Calculated properties

[r2SCAN+SOC] GeSbTe3, sulfur substitutional on tellurium (next to 1 Ge and 2 Sb) in a sheet, 16.7% S (remark: doubtful): WF = 5.28 eV
[DFT (r2SCAN)] TaTiMo2Al12 in I4/mmm, neutral Ta-on-Mo antisite, 32-atom cell: mean radial shift ⟨Δr⟩ of the defect's first neighbours (negative if inward) = 0.008 Å, largest displacement of a host atom = 0.018 Å
[HSE12s+SOC] (001)-oriented RbSbO2 surface in No. 15, 7.0 Å film (remark: doubtful: it includes the strain energy of another functional's geometry): surface energy σ = 0.28 J m⁻²
[rMS-RPBEl] (100)-oriented LaOsGe3 surface in No. 107, 17.7 Å film: theoretical bandgap = 0.00 eV
[DFT (PBEsol)] Cu7In in Fm-3m, Fe substituting for Cu (next to 10 Cu and 2 In), 1 in 28: DOS near E_F (about ±0.4 eV) = 0.335 states/eV per atom, spin polarization around the Fermi energy = -15.99 %, max. atomic spin moment m_s = 2.521 μ_B
[rMS-RPBEl] Ge2C in No. 141: DOS near E_F (about ±0.2 eV) = 0.114 states/eV per atom
[DFT (PBEsol)] Ca2IrPd3Ga4 in No. 21, aluminum substitutional on gallium (site 1 of 3), 1 in 12: DOS near E_F (about ±0.4 eV) = 0.434 states/eV per atom
[DFT (r2SCAN)] Sc2V2AsP3O16 in No. 8: ΔE_f = -2.70 eV per atom
[r2SCAN+SOC] Sc5Ir3 in No. 2, titanium substitutional on scandium (site 2 of 3), 1 in 20 (remark: doubtful: it includes the strain energy of another functional's geometry): substitutional energy = 0.60 eV
[HSEsol] Pu2BiSb in No. 123: theoretical bandgap = 0.00 eV
[DFT (PBEsol)] MgV2O6 in C2/m, Ti substituting for V, 1 in 12 (remark: doubtful: a label or description may not fit the structure that was computed): unit-cell parameter a = 10.01 Å, b-axis lattice constant = 3.424 Å, c-axis length = 7.047 Å, ⟨d⟩ from the doped site to its 5 NNs = 1.887 Å, ΔV_atom/V_atom = 1.301 %
[r2SCAN+D3(BJ)-ATM] (100)-oriented CrB-type ZrSi surface, 11.2 Å film: DOS near E_F (about ±0.2 eV) = 0.602 states/eV per atom
[DFT (PBEsol)] Al6P3As2Sb in No. 8, neutral arsenic vacancy (site 1 of 2), 36-atom cell: theoretical HOMO-LUMO gap = 0.000 eV, theoretical widest DOS gap near the Fermi level E_F = 0.201 eV
[DFT (r2SCAN)] Ba4Mg3 in No. 65, lead substitutional on magnesium, 1 in 12: unit-cell parameter a = 6.792 Å, b-axis lattice constant = 12.04 Å, c-axis length = 7.438 Å, ⟨d⟩ from the doped site to its 12 NNs = 3.741 Å, ΔV_atom/V_atom = -0.666 %
[hybrid DFT (HSE06)] MgCd2Zn3Se6 in No. 8, gold substitutional on cadmium (site 2 of 2), 1 in 6: theoretical widest DOS gap near the Fermi level E_F = 1.584 eV, theoretical HOMO-LUMO gap = 0.000 eV
[MACE-MPA-0 (machine-learned potential)] Sr12AgPt3 in No. 148: mean atomic volume = 43.9 Å³ per atom